Computed values

GGA-PBE predicts that TaVO5 [No. 31] ((010) biaxial strain, ε = -0.8%) (remark: without LO-TO splitting) has a top optical phonon of 975 cm⁻¹.